Formula & Symmetry & Functional & Remark & Lowest optical phonon at the zone centre (negative if imaginary) [cm⁻¹] \\
\hline
tetragonal TiNi$_{2}$Al$_{5}$ & I4/mmm, No. 139 & MEAM (force field) & doubtful: it relaxed to a cell whose proportions differ from the given one's by over 8% & 165.2 \\
tetragonal TiBi$_{4}$ & P4/mcc, No. 124 & PET-OMat-S (machine-learned potential) & doubtful: it relaxed to a cell whose proportions differ from the given one's by over 8% & 35.34 \\
monoclinic Cs$_{2}$PbZn$_{2}$S$_{4}$ & C2/m, No. 12 & MACE-MPA-0 (machine-learned potential) & - & 33.35 \\
tetragonal BaScZn$_{2}$ & P4/mmm, No. 123 & PET-OMAD-S (machine-learned potential) & - & 69.45 \\
Y6PdBi2 & P-62m & PET-MAD-S 1.6 (machine-learned potential) & - & 55.46 \\
tetragonal Sc$_{5}$Ag$_{4}$Zn & P4/mmm, No. 123 & PET-OMAD-S (machine-learned potential) & - & 54.06 \\
Y3Ir2AgIn3 & P-62m & PET-OMat-S (machine-learned potential) & - & 62.99 \\
monoclinic Ca$_{3}$Ag$_{2}$Ge$_{4}$ & C2/m, No. 12 & MACE-MPA-0 (machine-learned potential) & - & 31.33 \\
monoclinic CdSn$_{2}$O$_{2}$Br$_{2}$ & C2/m, No. 12 & rVV10 & - & 52.86 \\
AuAg2In & P-3m1 & PBEsol & - & 48.81 \\
tetragonal CdHg$_{4}$SSe$_{4}$ & I$\bar{4}$m2, No. 119 & Stillinger-Weber (force field) & - & 39.01 \\
Hf3Mo2Pd & Cmmm & MACE-MPA-0 (machine-learned potential) & - & 69.67 \\
tetragonal Ta$_{3}$Mo$_{4}$ & I4/mmm, No. 139 & PBEsol & - & 71.00 \\
trigonal Zr$_{6}$CN$_{2}$ & P$\bar{3}$1m, No. 162 & PBEsol & - & 149.1 \\
trigonal HfCo$_{2}$P$_{2}$ & P$\bar{3}$m1, No. 164 & PBEsol & - & 148.4 \\
tetragonal Sr$_{3}$Ca$_{4}$ & I4/mmm, No. 139 & PET-MAD-S 1.6 (machine-learned potential) & doubtful: it relaxed to a cell whose proportions differ from the given one's by over 8% & 50.08 \\
monoclinic Sc$_{3}$Zn$_{4}$Al$_{2}$ & C2/m, No. 12 & PBEsol & - & 63.16 \\
tetragonal Co$_{5}$Pd & P4/mmm, No. 123 & MEAM (force field) & - & 97.37 \\
hexagonal FeNi$_{2}$ & P$\bar{6}$2m, No. 189 & PET-OMat-S (machine-learned potential) & - & 48.64 \\
monoclinic MgB$_{2}$F$_{8}$ & C2/m, No. 12 & rVV10 & - & 37.50 \\
tetragonal FePd$_{3}$ & I4/mmm, No. 139 & PET-OMat-S (machine-learned potential) & - & 128.1 \\
HfAuN & R-3m & PBEsol & - & 62.65 \\
monoclinic Rb$_{2}$Li$_{2}$PbO$_{4}$ & C2/m, No. 12 & PBEsol & - & 54.55 \\
rhombohedral InGa$_{4}$AsSb$_{4}$ & R3m, No. 160 & PET-OMat-S (machine-learned potential) & - & 28.71 \\
hexagonal FeCoSi & P$\bar{6}$2m, No. 189 & PET-OMat-S (machine-learned potential) & - & 162.3 \\
tetragonal LaScPt$_{2}$Zn & I$\bar{4}$m2, No. 119 & PET-OMAD-S (machine-learned potential) & - & 65.29 \\
tetragonal CrNiN$_{2}$ & I$\bar{4}$2d, No. 122 & SevenNet-l3i5 (machine-learned potential) & - & -105.8 \\
monoclinic YS$_{2}$ & C2/m, No. 12 & PBEsol & - & 85.08 \\
tetragonal ordered HgS$_{0.4}$Te$_{0.6}$ & I$\bar{4}$m2, No. 119 & LDA & - & 12.23 \\
BeAg2SnTe4 & No. 121 & PET-MAD-S 1.6 (machine-learned potential) & - & 49.25 \\
rhombohedral GaAl$_{3}$BAs$_{5}$ & R3m, No. 160 & PET-OMAD-S+D3(BJ) (machine-learned potential) & - & 43.94 \\
orthorhombic Hf$_{2}$ZrPd$_{4}$Si$_{4}$ & Immm, No. 71 & PBEsol & - & 89.21 \\